DFT results

Si vacancy near the Al$_{2}$O$_{3}$/Si(001) interface, 3.0 Å into the Si from interface 2, the lower (001) face of Si against Al2O3, at a site bonded to 4 Si
functional: HISS
remark: one site in one model; one charge is only metastable; includes a wider rearrangement of the stack; not converged with the cell's size; an unsure charge correction; the same calculation in HSE06 missed its lab check
transition level above valence band of Si (-2/-4): 1.55 eV
transition level above valence band of Si (-3/-4): 1.47 eV

near-interfacial H_i defect in the SiO$_{2}$-on-Si(001) structure (model #3), 1.3 Å deep in the amorphous SiO$_{2}$ measured from interface #1, number of Si bonds 1 for charge +1 e and 1 for charge -1 e
functional: HISS
remark: one site in one model; one charge is only metastable; its rebonding leaves an atom further out short of a bond; the same calculation in HSE06 missed its lab check
transition level above valence band of Si (+1/-1): 1.57 eV

an O vacancy near the interface of HfO2/SiO2 on Si(001) (model 2), 0.8 Å into the amorphous SiO2 from interface 1, the upper (001) face of Si against SiO2
functional: TASK
remark: one site in one model; one charge is only metastable; the same calculation in HSE06 missed its lab check
transition level above valence band of Si (+2/0): -1.80 eV

a Si vacancy with added H near the interface of Si3N4 on Si(001), 3.8 Å into the Si from interface 1
functional: HSE06
remark: one site in one model; one charge is only metastable; the passivant doesn't stay bonded at the defect; includes a wider rearrangement of the stack; its rebonding leaves an atom further out short of a bond; this method missed its lab check
transition level above valence band of Si (+3/+2): -0.32 eV
transition level above valence band of Si (+2/+1): -0.28 eV

regular Si-Si bond with added H and Cl near the interface of Si4O5N2 on Si(001), in the silicon, 1.0 Å away from interface 1
functional: HSE06
remark: one site in one model; one charge is only metastable; the defect moves or rebonds away from this site; this method missed its lab check
transition level above valence band of Si (0/-2): 1.88 eV

an N vacancy with added 2 F near the interface of Si2N2O on Si(001), 0.2 Å into the Si from interface 1
functional: r2SCAN
remark: one site in one model; one charge is only metastable; includes a wider rearrangement of the stack; the same calculation in HSE06 missed its lab check
transition level above valence band of Si (+1/0): 0.88 eV
transition level above valence band of Si (0/-1): 1.17 eV

Si on Hf's site near the interface of Hf0.5Zr0.5O2/SiO2 on Si(001), 0.8 Å into the amorphous SiO2 from interface 2, the first interface of SiO2 with Hf0.5Zr0.5O2, at a site bonded to 5 O
functional: r2SCAN
remark: one site in one model; one charge is only metastable; includes a wider rearrangement of the stack; not converged with the cell's size; the same calculation in HSE06 missed its lab check
transition level above valence band of Si (0/-1): 2.04 eV
transition level above valence band of Si (0/-2): 1.37 eV

Si vacancy near the HfO$_{2}$/Si(001) interface, 0.3 Å into the Si from interface 2, the lower (001) face of Si against HfO2, at a site bonded to 2 O + 2 Si
functional: TASK
remark: one site in one model; one charge is only metastable; includes a wider rearrangement of the stack; the same calculation in HSE06 missed its lab check
transition level above valence band of Si (0/-1): 1.13 eV

O_i near the interfaces of ZrO$_{2}$ with a SiO$_{2}$ interlayer on Si(001), 2.4 Å into the amorphous SiO2 from interface 3, the second interface of SiO2 with ZrO2, bonded to 2 Si at charge 0, bonded to 2 Si at charge -2
functional: HSE06
remark: one site in one model; one charge is only metastable; the defect moves or rebonds away from this site; not converged with the cell's size; this method missed its lab check
transition level above valence band of Si (0/-2): -0.77 eV
transition level below conduction band of Si (0/-2): 1.90 eV
transition level above valence band of amorphous ZrO2 (0/-2): 2.53 eV
transition level below conduction band of amorphous ZrO2 (0/-2): 2.54 eV
transition level above valence band of amorphous SiO2 (0/-2): 3.04 eV
transition level below conduction band of amorphous SiO2 (0/-2): 4.43 eV